Within RPBE, a lone rhodium adatom at an A step on Rh(111) whose edge has silver in every second site (remark: the same calculation in r2SCAN+rVV10 missed its lab check on barriers; the adatom is metastable, as it's lower once it enters or rearranges the surface; the added element's arrangement is assumed) is found to have a terrace hopping barrier, upper terrace of 0.178 eV, a hopping activation energy along the base of the step of 0.682 eV, a step-edge crossing barrier for a downward hop, referenced to the adatom at the upper edge of 1.119 eV, an EES (hopping), descent saddle relative to terrace saddle of 0.897 eV, an exchange barrier for interlayer transport down the step, measured from the upper-edge site of 0.357 eV and an Ehrlich-Schwoebel (ES) barrier, exchange mechanism, as descent saddle minus terrace saddle of 0.136 eV.
an Cu self-adatom at a close-packed step on Cu(100), Ta impurities filling alternate edge positions was studied in r²SCAN+rVV10 (remark: this method missed its lab check on barriers; the slab's magnetism may be an artefact; the added element's arrangement is assumed), where its terrace hopping barrier, upper terrace equals 0.675 eV, its hopping activation energy along the base of the step equals 0.296 eV, its step-edge crossing barrier for a downward hop, referenced to the adatom at the upper edge equals 0.656 eV, its EES (hopping), descent saddle relative to terrace saddle equals -0.236 eV, its exchange barrier for interlayer transport down the step, measured from the upper-edge site equals 0.144 eV and its Ehrlich-Schwoebel (ES) barrier, exchange mechanism, as descent saddle minus terrace saddle equals -0.748 eV.
a single Cu atom adsorbed at an A-type, square-microfaceted step of Ru(0001) was studied in RPBE (remark: the same calculation in r2SCAN+rVV10 missed its lab check on barriers), where its terrace hopping barrier, upper terrace equals 0.096 eV, its hopping activation energy along the base of the step equals 0.442 eV, its step-edge crossing barrier for a downward hop, referenced to the adatom at the upper edge equals 0.324 eV and its EES (hopping), descent saddle relative to terrace saddle equals 0.272 eV.
an Mo self-adatom at a close-packed step on Mo(110), Ni impurities filling alternate edge positions was studied in r²SCAN+rVV10 (remark: this method missed its lab check on barriers; the adatom is metastable, as it's lower once it enters or rearranges the surface; the slab's magnetism may be an artefact; the added element's arrangement is assumed), where its terrace hopping barrier, upper terrace equals 0.656 eV, its hopping activation energy along the base of the step equals 0.702 eV, its exchange barrier for interlayer transport down the step, measured from the upper-edge site equals 0.197 eV and its Ehrlich-Schwoebel (ES) barrier, exchange mechanism, as descent saddle minus terrace saddle equals 0.119 eV.